Computed values

With PBE, we obtain for ordered PtGe0.5Si0.5 [Pmc2_1] (under biaxial strain of -1% in the (001) plane) (remark: doubtful: the k-mesh, or the interpolation on it, may be too coarse) a D(E) averaged from about 0.2 eV below to about 0.2 eV above EF of 0.242 states/eV per atom.

Calculations on LaOs2Si2 [I4/mmm] with PBE yield a D(E) averaged from about 0.2 eV below to about 0.2 eV above EF of 0.517 states/eV per atom, a direction-averaged Drude plasma frequency of 4.175 eV, a bare in-plane plasma frequency ωp,ab of 3.439 eV, a ħω_p,c of 5.352 eV, a direction-averaged ρλ of 14.98 10⁻¹⁶ Ω m² and an in-plane ρλ product of 20.56 10⁻¹⁶ Ω m².